Calculated properties

ωB97M-V//ωB97X-D3(BJ) predicts that the gas-phase dissociation Si(iBu)Cl3⁻ → SiCl3⁻ + iBu (remark: not checked against measurements) has a ΔE_diss(0 K) of 1.22 eV. ωB97M-V//ωB97X-D3(BJ) predicts that the gas-phase dissociation CuCp(thf)⁺ → CuCp + THF⁺ (thf: tetrahydrofuran) (remark: not checked against measurements; the double hybrid and the other functionals disagree) has a ΔE_diss(0 K) of 3.79 eV. ωB97M-V//ωB97X-D3(BJ) gives the gas-phase dissociation ZrF4(OMe2)⁺ (in loosely held pieces) → ZrF3(OMe2) + F⁺ (remark: not checked against measurements) a ΔE_diss(0 K) of 13.88 eV. ωB97M-V//ωB97X-D3(BJ) predicts that the gas-phase dissociation IrCp(PMe3)⁺ → Ir(PMe3) + Cp⁺ (remark: not checked against measurements) has a ΔE_diss(0 K) of 5.78 eV. ωB97M-V//ωB97X-D3(BJ) predicts that the gas-phase dissociation SnH2(OMe2)⁻ (in loosely held pieces) → SnH(OMe2)⁻ (as loosely held pieces) + H (remark: not checked against measurements) has a ΔE_diss(0 K) of 2.67 eV. ωB97M-V//ωB97X-D3(BJ) gives the gas-phase dissociation NbO⁺ → Nb⁺ + O (remark: not checked against measurements; unsure, as CCSD(T) disagrees; an atom's spin-orbit lowering may be too small) a ΔE_diss(0 K) of 6.99 eV. ωB97M-V//ωB97X-D3(BJ) gives the gas-phase dissociation Mg(SMe)2⁺ → Mg(SMe) + SMe⁺ (remark: not checked against measurements) a ΔE_diss(0 K) of 3.94 eV. ωB97M-V//ωB97X-D3(BJ) gives the gas-phase dissociation MoOCl(NEt2)⁻ → MoCl(NEt2) + O⁻ (remark: not checked against measurements) a ΔE_diss(0 K) of 6.38 eV. ωB97M-V//ωB97X-D3(BJ) predicts that the gas-phase dissociation Ga(allyl)Me⁺ → GaMe + allyl⁺ (remark: not checked against measurements) has a ΔE_diss(0 K) of 2.85 eV. ωB97M-V//ωB97X-D3(BJ) predicts that the gas-phase reaction Ta(SiH₃)Cl₄⁻ → Ta(SiH₃)Cl₃⁻ + Cl (remark: not checked against measurements) has a ΔE_diss(0 K) of 4.19 eV. ωB97M-V//ωB97X-D3(BJ) predicts that the gas-phase dissociation Ru(MeCp)H⁻ → Ru(MeCp)⁻ + H (remark: not checked against measurements; a ground state's spin is unsure) has a ΔE_diss(0 K) of 3.36 eV. ωB97M-V//ωB97X-D3(BJ) predicts that the gas-phase dissociation SrMe⁺ → Sr + CH3⁺ (remark: not checked against measurements) has a ΔE_diss(0 K) of 6.01 eV. ωB97M-V//ωB97X-D3(BJ) predicts that the dissociation of gas-phase TiF(NH₂)⁺ into Ti(NH₂)⁺ and F (remark: not checked against measurements) has a ΔE_diss(0 K) of 5.64 eV. ωB97M-V//ωB97X-D3(BJ) predicts that the gas-phase dissociation (SiMe2OMe)2O⁻ (in loosely held pieces) → CH3Si(O)(CH3)OSi(CH3)2OCH3 + CH3⁻ (parent molecule: 1,3-dimethoxytetramethyldisiloxane) (remark: not checked against measurements; the ion is at best metastable) has a ΔE_diss(0 K) of 3.51 eV. ωB97M-V//ωB97X-D3(BJ) predicts that the gas-phase dissociation Mo(NtBu)2(NH2)⁻ → Mo(NtBu)2 + NH2⁻ (remark: not checked against measurements; a ground state's spin is unsure) has a ΔE_diss(0 K) of 4.63 eV. ωB97M-V//ωB97X-D3(BJ) predicts that the gas-phase dissociation GeMe2Cl2⁻ → GeMeCl2 + CH3⁻ (remark: not checked against measurements) has a ΔE_diss(0 K) of 3.97 eV. ωB97M-V//ωB97X-D3(BJ) predicts that the gas-phase reaction ReOF₄⁻ → ReOF₃⁻ + F (remark: not checked against measurements) has a ΔE_diss(0 K) of 4.55 eV. ωB97M-V//ωB97X-D3(BJ) predicts that gas-phase bond cleavage in Hf(O)H₂⁻ yielding HfH₂ + O⁻ (remark: not checked against measurements; spin-contaminated) has a ΔE_diss(0 K) of 7.67 eV. ωB97M-V//ωB97X-D3(BJ) gives the gas-phase dissociation Mo(CO)2(PMe3)⁺ → Mo(CO)(PMe3)⁺ + CO (remark: not checked against measurements; far from the other functionals) a ΔE_diss(0 K) of 1.31 eV. ωB97M-V//ωB97X-D3(BJ) gives the gas-phase dissociation Hf(NMe2)3⁻ → Hf(NMe2)2 + NMe2⁻ (remark: not checked against measurements; more diffuse functions might bind the anion more) a ΔE_diss(0 K) of 3.28 eV. ωB97M-V//ωB97X-D3(BJ) predicts that gas-phase bond cleavage in TeS₂⁻ yielding TeS + S⁻ (remark: not checked against measurements) has a ΔE_diss(0 K) of 3.08 eV. ωB97M-V//ωB97X-D3(BJ) gives the gas-phase dissociation SiCpF⁻ (rearranged) → SiCp + F⁻ (remark: not checked against measurements; the ion is at best metastable) a ΔE_diss(0 K) of 3.04 eV. ωB97M-V//ωB97X-D3(BJ) predicts that the gas-phase dissociation TeMe(vinyl)⁻ (in loosely held pieces) → Te(vinyl)⁻ + CH3 (remark: not checked against measurements; the ion is at best metastable) has a ΔE_diss(0 K) of 0.11 eV. ωB97M-V//ωB97X-D3(BJ) gives the gas-phase dissociation SnCl3(NHtBu)⁻ → SnCl3⁻ + NHtBu (remark: not checked against measurements) a ΔE_diss(0 K) of 0.72 eV.